r²SCAN+U run on TiO2 (space group #12), (110) slab, on: cation finished: cation-site H2O adsorption energy = -0.91 eV, cation-site NH3 adsorption energy = -1.18 eV, relative energy of adsorption ΔEad(H2O) − ΔEad(NH3) at a surface metal or metalloid ion = 0.26 eV
DFT-r2SCAN run on SrRh2O4 (space group #62), (100) slab, on: cation (remark: with the H2O split) finished: cation-site H2O adsorption energy = -2.22 eV, relative energy of adsorption ΔEad(H2O) − ΔEad(NH3) at a surface metal or metalloid ion = -0.62 eV
DFT-r2SCAN run on PdSiO3 (space group #148), (10-11) slab, on: cation finished: cation-site H2O adsorption energy = -1.35 eV, cation-site NH3 adsorption energy = -1.90 eV, relative energy of adsorption ΔEad(H2O) − ΔEad(NH3) at a surface metal or metalloid ion = 0.55 eV
DFT-r2SCAN run on Ca3SnGe2(BO3)6 (space group #2), (001) slab, on: cation finished: cation-site H2O adsorption energy = -1.05 eV, cation-site NH3 adsorption energy = -1.28 eV, relative energy of adsorption ΔEad(H2O) − ΔEad(NH3) at a surface metal or metalloid ion = 0.23 eV
DFT-r2SCAN run on GaVO4 (space group #152), (01-12) slab, on: cation finished: cation-site H2O adsorption energy = -1.01 eV, cation-site NH3 adsorption energy = -1.66 eV, relative energy of adsorption ΔEad(H2O) − ΔEad(NH3) at a surface metal or metalloid ion = 0.66 eV
DFT-r2SCAN run on WO3 (space group #31), (010) slab, on: cation finished: cation-site H2O adsorption energy = -0.93 eV, cation-site NH3 adsorption energy = -1.27 eV, relative energy of adsorption ΔEad(H2O) − ΔEad(NH3) at a surface metal or metalloid ion = 0.34 eV
r²SCAN+U run on beta-MnO2 (space group #136), (110) slab, on: cation (remark: with the H2O split) finished: cation-site H2O adsorption energy = -1.40 eV, relative energy of adsorption ΔEad(H2O) − ΔEad(NH3) at a surface metal or metalloid ion = 0.32 eV
r²SCAN+U run on CuNiVO4 (space group P-1), (01-1) surface, on: cation finished: cation-site H2O adsorption energy = -1.14 eV, cation-site NH3 adsorption energy = -1.41 eV, relative energy of adsorption ΔEad(H2O) − ΔEad(NH3) at a surface metal or metalloid ion = 0.27 eV
r²SCAN+U run on Ti4W6O25 (space group #36), (110) slab, on: cation finished: cation-site H2O adsorption energy = -1.30 eV, cation-site NH3 adsorption energy = -1.90 eV, relative energy of adsorption ΔEad(H2O) − ΔEad(NH3) at a surface metal or metalloid ion = 0.59 eV
DFT-r2SCAN run on YIrO4 (space group #14), (100) slab finished: cation-site H2O adsorption energy = -1.17 eV, cation-site NH3 adsorption energy = -1.05 eV, relative energy of adsorption ΔEad(H2O) − ΔEad(NH3) at a surface metal or metalloid ion = -0.12 eV
r²SCAN+U run on ScTiO3 (space group R-3), (01-12) surface finished: cation-site H2O adsorption energy = -1.28 eV, cation-site CO adsorption energy = -0.92 eV, relative energy of adsorption ΔEad(CO) − ΔEad(H2O) at a surface metal or metalloid ion = 0.36 eV
r²SCAN+U+rVV10 run on TaVO5 (space group Pnma), (100) surface, on: cation finished: cation-site H2O adsorption energy = -1.14 eV, cation-site NH3 adsorption energy = -1.57 eV, relative energy of adsorption ΔEad(H2O) − ΔEad(NH3) at a surface metal or metalloid ion = 0.44 eV